Computed values

compound, symmetry, functional, remark, energy relative to the P31c phase [meV per atom]
beta-Si3N4, P63/m, TPSS, doubtful: it includes the strain energy of another functional's geometry, -0.21